Simulation summary

zinc cyanamide (I-42d, tetragonal) | G₀W₀@r2SCAN (with r2SCAN's spin-orbit coupling added) | theoretical min. direct gap (G0W0, incl. SOC) 6.10 eV | smallest vertical gap minus band gap by single-shot GW including spin-orbit effects 0.43 eV
KBiO2 (C2/c) | G₀W₀@r2SCAN (with r2SCAN's spin-orbit coupling added) | theoretical min. direct gap (G0W0, incl. SOC) 3.38 eV | smallest vertical gap minus band gap by single-shot GW including spin-orbit effects 0.00 eV